Computed values

The recoil ejection of W from the surface of (110)-oriented tungsten with 10.6 × 10¹⁴ oxygen atoms/cm² added to its bare surface (surface-normal outward recoil, Er = 17.97 eV, W with 10 W-W / 3 W-O bonds to the surface, 1.16 Å below the topmost atom, lateral cell 0.85 nm², 0 K, one trajectory) was studied in r²SCAN molecular dynamics, where its surface-normal KE of W (t = 107.4 fs) equals 4.29 eV, its surface-normal KE of W (t = 132.34 fs) equals 2.99 eV, its surface-normal KE of W (t = 164.15 fs) equals 2.26 eV, its surface-normal KE of W (t = 198.2 fs) equals 1.96 eV and its surface-normal KE of W (t = 233.77 fs) equals 1.83 eV.